Calculated properties

amorphous InGaZnO4 of low density (5.24 g/cm³), Ga atom (bonded to 5 O; 3.06 Å from the defect) at interstitial H (charge +1; as a hydroxyl; nearest metals In at 2.6 Å, In at 2.6 Å, In at 2.9 Å, Ga at 3.1 Å and In at 3.1 Å) by LAK on r²SCAN geometries (remark: such values missed their lab check; a learned potential made the glass) => NQCC C_Q for Ga-71 -10.0 MHz